Q: What does HSE06 give for a two-dimensional crystal of SnZrSSe₃?
A: The calculated bandgap energy is 0.6 eV.

Task: estimate the PBEsol result for InFe₄Ti (F4̄3m, cubic) (remark: doubtful).
Answer: magnetic moment per atom 1.0 Bohr magnetons per atom

Q: What does HSE06@PBE give for Cs₂HI (P4/mbm, tetragonal) (+0.5% biaxial strain in the (001) plane)?
A: The calculated lowest direct bandgap is 3.929 eV.

Q: What does MACE-MPA-0 (machine-learned potential) give for Cr4AlN3 (P63/mmc)?
A: The lowest zone-centre optic mode frequency (negative when imaginary) is 45.83 cm⁻¹.

Task: estimate the r2SCAN+D3(BJ) result for C₂H₄As₄ (Cc, monoclinic).
Answer: CBM effective mass 0.67 m_e

Q: What does MACE-MPA-0 (machine-learned potential) give for Al₄Ti₂Y (I4/mmm, tetragonal)?
A: The mean atomic volume is 18 Å^3/atom.

Task: estimate the revTPSS result for In₄Au₅AgSb₄ (P1̄, triclinic).
Answer: calculated bandgap energy 0.0 eV

Q: What does HSE06 give for InZn₆SrBa (P3̄m1, trigonal) (P-3m1 order with 0% unlike pairs)?
A: The calculated bandgap energy is 0.0 eV.

Q: What does PBEsol give for Al₃Pd₄La (C2/m, monoclinic) (+2% biaxial strain in the (0001) plane, other dimensions held) (remark: doubtful: it relaxed to a cell whose proportions differ from the given one's by over 8%)?
A: The mean density of states in a window of roughly ±0.2 eV centred on EF is 0.512 states/eV per atom, the elastic strain energy is 12.17 meV per atom and the mean biaxial stress (tension positive) is 5.467 GPa.

Task: estimate the PET-OMat-S (machine-learned potential) result for CuSr₂Sb (Fm3̄m, cubic) (on the lattice of Sr2AuSb).
Answer: bulk modulus B0 31 GPa

Q: What does r2SCAN+D3(BJ) give for C₆H₁₂N₃OP (R3m, rhombohedral)?
A: The calculated lowest direct bandgap is 4.576 eV.

Q: What does MACE-MPA-0 (machine-learned potential) give for NiCoSi₂ (P2₁, monoclinic)?
A: The formation energy per atom is -0.5 eV/atom.

Task: estimate the PBEsol result for W₂BiNaS₈ (C2/m, monoclinic).
Answer: mean atomic volume 22 Å^3/atom

Q: What does rev-vdW-DF2 give for MoWSn₂S₈ (P3m1, trigonal) (-1.5% uniaxial strain along [1-100], other dimensions held)?
A: The calculated bandgap energy is 0.0 eV.

Q: What does r2SCAN+rVV10 give for ilmenite-type SnCaO₃?
A: The strong optical absorption onset E_onset at 10 μm⁻¹ is 4.745 eV, the optical reflectivity at a wavelength of 589 nm is 9.979 %, the optical constant n at 589 nm is 1.923, the extinction coefficient at 589 nm is 0.000, the optical constant n at 193 nm is 2.090 and the extinction coefficient at 193 nm is 0.460.

Task: estimate the AM05 result for InCu₃AuAg (P3m1, trigonal).
Answer: mean density of states in a window of roughly ±0.4 eV centred on EF 0.292 states/eV per atom